First-principles data

According to LAK on r2SCAN geometries, an O atom (bonded to 3 Ga; 3.63 Å from the defect) at an O vacancy holding one H (charge -1; as H on metal; the missing O was bonded to 2 Ga and 1 Zn; nearest metals Zn at 1.6 Å, Ga at 1.7 Å, Ga at 1.9 Å, Ga at 3.2 Å and Ga at 3.2 Å) in amorphous In-Ga-Zn-O (In:Ga:Zn = 1:4:1) (remark: such values missed their lab check; a learned potential made the glass; metals trap two of the electrons, and in HSE06 such forms are almost never as stable as charge +1) has a C_Q(¹⁷O) of 4.84 MHz.

At the PBEsol on r2SCAN+rVV10 geometries level, a Pca2_1 Hf₀.₅Zr₀.₅O₂(001) ferroelectric capacitor with RuAl(110) top and bottom electrodes in short circuit (8 ML (cation planes), ordered, CsCl-type RuAl strained in-plane to the film, sharp interfaces, single domain, cubic-fluorite reference for P, 1/2 extra H per terminal cation at the top interface, P toward the top interface) (remark: not checked against measurements) shows an out-of-plane E-field in the film (negative if depolarizing) of 1.5 MV/cm.

According to HSE06 ΔSCF on r2SCAN geometries, a Ga atom (neighbours O at 1.98, 2.01, 2.03, 2.07 and 2.32 Å; H at 1.59 Å; nearest metal In at 3.20 Å; 1.59 Å from the defect) at interstitial H (charge -1; as H on metal; nearest metals Ga at 1.6 Å, Ga at 2.9 Å, In at 3.0 Å, Zn at 3.5 Å and Ga at 3.5 Å) in amorphous In-Ga-Zn-O (In:Ga:Zn = 3:2:1) (remark: not checked against measurements; a learned potential made the glass; usually not the lowest form at this charge; without the cell's charged background, about 0.2 eV higher per unit of positive charge) has an EB(Ga 2p) − ⟨EB(Ga 2p, defect-free film)⟩ of -0.48 eV.

According to r2SCAN ΔSCF on r2SCAN+rVV10 geometries, a Br atom (bonded to Ti, and to Ru of the surface) of intact adsorbed TiBr4 on Ru(0001) slab with an ordered (2×2) overlayer of O adatoms in threefold hcp positions (¼ monolayer) (θ = 0.99 nm⁻²) (remark: its lab check passed, but had no case like this; partly dissociated, with a bond stretched by over 18%; at best metastable, as a reacted form is lower; a bond of the surface opens) has a Br 3d5/2 binding energy (referenced to the Fermi level, calibrated to one measured line) of 68.71 eV.

According to r2SCAN+rVV10, the reaction GaCl3(g) + NH2* → NH(GaCl2)* + HCl(g) (exchange with a surface group; the two bonds swap partners) at a surface Al atom on otherwise unpassivated AlN(101̄0) surface (neighbouring N capped by H, 1.23 nm² simulation cell) (remark: the reference surface relaxed to a lower form; the saddle covers only part of the step; the surface rearranged as it relaxed) has a R(Ga-N) in the transition-state geometry, new bond of 2.05 angstrom, a R(Cl-H) in the transition-state geometry, new bond of 1.43 angstrom, a R(N-H) in the transition-state geometry, bond broken of 1.50 angstrom, a R(Ga-Cl) in the transition-state geometry, bond broken of 3.21 angstrom and a lower bound on the TS imaginary frequency of 254 1/cm.

According to G0W0@ωB97X-D3(BJ)//ωB97X-D3(BJ), gaseous SbO2Br (name: bromodioxoantimony) (remark: not checked against measurements) has a negative of the energy of occupied level 2 relative to vacuum, counted from the highest, degenerate levels grouped of 11.6 eV, a negative of the energy of occupied level 3 relative to vacuum, counted from the highest, degenerate levels grouped of 12.1 eV, a negative of the energy of occupied level 4 relative to vacuum, counted from the highest, degenerate levels grouped of 13.4 eV, a negative of the energy of occupied level 5 relative to vacuum, counted from the highest, degenerate levels grouped of 13.5 eV, a negative of the energy of occupied level 6 relative to vacuum, counted from the highest, degenerate levels grouped of 14.2 eV and a negative of the energy of occupied level 7 relative to vacuum, counted from the highest, degenerate levels grouped of 17.8 eV.

According to LAK on r2SCAN geometries, an O atom (bonded to 1 In and 2 Ga at 1.83 to 2.25 Å) in a-InGaO (In:Ga = 1:2) (defect-free, melt-quenched sample 4) (remark: such values missed their lab check; a learned potential made the glass) has a C_Q(¹⁷O) of 4.88 MHz.

At the PBEsol level, interstitial B at the coincidence interface of RhAl(110) with O-terminated α-quartz SiO2(0001) (one solute atom per 1.25 nm², matched at 10:6 surface cells, rotated by 0°, SiO2 strained by 0.9% and -1.1%) (remark: the same calculation in r2SCAN missed its lab check; an idealized interface, with no sites tried inside the SiO2; the partner has distorted; a lower structure may exist; the fracture surfaces are metastable; the conductor would break within itself first; the bare oxygen-rich face may have a lower form) shows a solute-induced change in the work of separation per solute atom in the Rice-Wang model, solute on the RhAl side after fracture (negative = embrittling) of 0.47 eV.

According to optB86b-vdW on r2SCAN geometries, vacancy-mediated Fe diffusion in CTa (No. 225) (on the Ta sublattice, in a pair with one Ta vacancy) (remark: not checked against measurements; activation energies built on it missed their lab check) has an activation energy for migration in three dimensions of 4.30 eV and an energy of the highest solute–vacancy exchange transition state above the lowest-energy solute–vacancy pair of 1.61 eV.

According to HSE06, a Ga dopant on a Si site adjacent to a S dopant on an O site in α-quartz O₂Si (No. 154) (charge +2, spin 1/2, about C1 symmetry, nucleus: Ga with 4 O at 1.74 to 2.01 Å, part of the defect, 3.6 Å from the atom with the most spin) (remark: the isotropic part lacks core polarization) has a smallest-magnitude principal value of the ⁶⁹Ga hyperfine tensor of -2.59 MHz, a ⁶⁹Ga A-tensor eigenvalue of intermediate magnitude of -4.03 MHz and a ⁶⁹Ga principal hyperfine coupling constant (largest in magnitude) of -4.37 MHz.

According to LC-ωPBE-D3(BJ)/SMD//B3LYP-D4, HF₂⁻ attack on a ScCl₂(H₂O)-OSc(OH)₂(H₂O) cluster representing Sc₂O₃ with Sc–O bond rupture in aqueous medium (explicit solvation by 3 extra H2O, etchant conc. 1 M, alternate mechanism to the lowest found, via initial addition of the new ligand to the metal) (remark: this method missed its lab check; the metal has fewer neighbors than in many solids, so may react far more easily than its film; the metal may hold too few waters; ωB97M-V's barriers on metals are below measured ones; forms with a further bridge, which can be much lower, were left out) has an activation free energy at 25 °C (largest rise from the reactants or any earlier minimum) of 51.4 kJ/mol.

According to r2SCAN, an H atom (neighbours In at 1.79 Å (which has 5 O), In at 1.84 Å (5 O); nearest O at 2.24 and 2.60 Å) at an O vacancy holding one H (charge -1; as H on metal; the missing O was bonded to 2 In and 1 Ga; nearest metals Ga at 1.6 Å, In at 1.9 Å, In at 2.4 Å, In at 3.1 Å and Ga at 3.1 Å) in a-InGaO (In:Ga = 2:1) (remark: such values missed their lab check, which had only other elements; a learned potential made the glass; metals trap two of the electrons, and in HSE06 such forms are almost never as stable as charge +1) has a C_Q(²H) of 0.066 MHz and a ηQ of 0.34.

According to HSE06 ΔSCF on r2SCAN geometries, a La dopant on a Zr site adjacent to an O vacancy defect in HfO₄Zr (No. 7) (polar orthorhombic phase, Hf and Zr in alternate (001) planes, charge -1, on the O site with 2 Zr at 2.04 to 2.16 Å and 1 Hf at 2.13 Å, atom: Hf with 6 O at 2.05 to 2.26 Å, 2.2 Å from the defect) (remark: such values missed their lab check, which had only other elements; the frozen core may make Hf's shifts 10 to 20% too large) has a Hf 4f BE shift vs. pristine crystal of -1.12 eV.

According to r2SCAN, an O atom (bonded to 4 Zn; 3.59 Å from the defect) at an O vacancy (charge 0; the missing O was bonded to 1 Ga and 3 Zn; nearest metals Zn at 1.2 Å, Ga at 1.9 Å, Zn at 2.3 Å, Zn at 2.6 Å and Zn at 3.6 Å) in amorphous In-Ga-Zn oxide (In:Ga:Zn = 2:1:2) (remark: not checked against measurements; a learned potential made the glass; with the core hole its sign may differ) has an initial-state O 1s core-level binding energy shift relative to the O average in the defect-free film of 0.21 eV and a defect-induced initial-state shift in the O 1s binding energy of the same atom of 0.06 eV.

According to r2SCAN, a Ga atom (bonded to 4 O; 3.04 Å from the defect) at an O vacancy (charge 0; the missing O was bonded to 1 In and 2 Ga; nearest metals Ga at 1.6 Å, Ga at 2.1 Å, In at 2.2 Å, Ga at 3.0 Å and Ga at 3.3 Å) in amorphous In-Ga oxide (In:Ga = 1:5) (remark: not checked against measurements; a learned potential made the glass; with the core hole its sign may differ) has an initial-state Ga 1s core-level binding energy shift relative to the Ga average in the defect-free film of 0.16 eV and a defect-induced initial-state shift in the Ga 1s binding energy of the same atom of 0.20 eV.

According to DD-r2SCAN, a substitutional C dopant adjacent to a substitutional Sb dopant in diamond cubic Si (No. 227) (μ_tot(q = 0) = 1 μB, μ_tot(q = -1) = 0 μB) (remark: from an extrapolated curve; such barriers missed their lab check, and real ones can be far lower) has a classical barrier to hole trapping by the defect in charge state -1, from configuration-coordinate curves of 1.53 eV.

According to rev-vdW-DF2, Mo(HI)NI* on the Mo/N-terminated β-Mo₂N(001) surface (remark: this method missed its lab check; some starts fell apart, so it may be short-lived) has a formation energy taking Mo(s), HI(g), NH₃(g) and H₂(g) as the reference states of -1.59 eV.

According to ωB97M-V//ωB97X-D3(BJ), the gas-phase dissociation Hf(CF3)(NMe2)3⁺ (rearranged) → Hf(CF3)(NMe2)2⁺ (rearranged) + NMe2 (remark: not checked against measurements) has an E_diss at 0 K of 2.42 eV.

At the HISS level, Sn_Ga + H near the interface of amorphous HfO₂ on amorphous InGa₃Zn₂O₈ (1.2 Å from interface 1 on the amorphous InGa₃Zn₂O₈ side) (remark: one site in one model; includes a wider rearrangement of the stack; not checked against measurements) shows a passivation reaction energy at the midgap Fermi level of amorphous InGa₃Zn₂O₈, chemical potential set by H₂ molecules (negative if exothermic) of -2.18 eV.

According to r2SCAN+rVV10, the etch step (*NH)(*O)Si(OH)2 + H2O(g) → (*O)Si(OH)3 + *NH2 (H2O breaking the Si-N back bond; once the site has reacted with 1 H2O) on amorphous Si₂N₂O with 1.7 × 10¹⁴ NH₂/cm², 3.4 × 10¹⁴ OH/cm² and 3.4 × 10¹⁴ NH/cm² (initial d(Si-O) = 1.62, 1.63, 1.66 Å and d(Si-N) = 1.71 Å at the reacting Si, 1.71 Å bond broken, cell area 1.18 nm²) (remark: its edge-sharing tetrahedra may be unusually reactive; one patch of a glass that a learned potential made; one site of one small amorphous model; the surface is metastable, as it has a lower form) has a change Δp in the outward component of the cell's electric dipole moment from the starting surface to the final state with products adsorbed of -0.20 e Å.

According to r2SCAN on HSE06 geometries, a Be-vacancy complex in C (No. 227) (charge -1, spin 1/2, about Cs symmetry, nucleus: C with 4 C at 1.53 to 1.54 Å, 2.43 Å from the atom with the most spin, mean of 2 alike) (remark: in a test radical the isotropic part was over 25% off the all-electron value) has a ¹³C Fermi contact term a of 29.2 MHz and a dipolar part of the ¹³C hyperfine interaction, (A∥ − A_iso)/2 of 4.38 MHz.

According to DD-PBE0 on HSE06 geometries, a Sr dopant on a Hf site adjacent to H in an interstitial position in monoclinic HfO₂ (charge 0, spin 1/2, about C1 symmetry, nucleus: Hf with 7 O at 1.97 to 2.32 Å, 2.1 Å from the atom with the most spin) (remark: this charge is never the stable one) has a Voronoi atomic spin population ρ of -0.012 electrons.

According to RPBE on rescaled r2SCAN geometries, a freestanding (111) thin film (t = 3.07 nm) of Al₃Sc (No. 221) (13 atomic layers thick, top surface covered by an ordered oxygen overlayer at 3.5 atoms nm⁻², T = 300 K, current ∥ [12̄1]) (remark: not checked against measurements) has a ballistic electrical conductance per unit transverse length of 14.1 G₀/nm, a ballistic conductance per unit cross-sectional area of 0.351 ×10¹⁵ S/m², a ballistic conductance per area normalized to the bulk value of 0.632, a σ/σ_bulk in the constant relaxation time approximation with τ = τ_bulk of 0.428 and a ballistic conductance normalised by that of the bare film for the same transport direction of 0.962.

According to r2SCAN, an O atom (bonded to 3 In and 1 Ga; 2.84 Å from the defect) at an O vacancy with one H 3.6 Å away (charge -1; as H on metal; the missing O was bonded to 3 In; the metals nearest to the vacant site are Ga at 1.7 Å, In at 1.7 Å, In at 2.3 Å, In at 3.1 Å and In at 3.1 Å) in amorphous In-Ga-Zn oxide (In:Ga:Zn = 3:1:1) (remark: such values missed their lab check; a learned potential made the glass; it may ionize in a larger cell; metals trap two of the electrons, and in HSE06 such forms are almost never as stable as charge +1) has a C_Q(¹⁷O) of -3.07 MHz and a ηQ of 0.86.